First-principles data

Calculations on H at the Σ7 symmetric tilt grain boundary of bcc Mo with boundary plane (321) and tilt axis [-111] (areal solute density 1/0.93 nm⁻²) with RPBE (remark: only its sign in r2SCAN was checked against measurements) yield an effect of solute on work of separation, per solute atom, Rice-Wang (positive = cohesion-enhancing, negative = embrittling), without solute rearrangement to other surface sites of -0.45 eV.
With DFT (PBEsol), we obtain for Hf solute atom at the [001] symmetric tilt Σ5 (310) grain boundary in face-centred cubic Cu (areal solute density 1/0.81 nm⁻²) (remark: only its sign in r2SCAN was checked against measurements) an effect of solute on work of separation, per solute atom, Rice-Wang (positive = cohesion-enhancing, negative = embrittling), without solute rearrangement to other surface sites of 1.52 eV.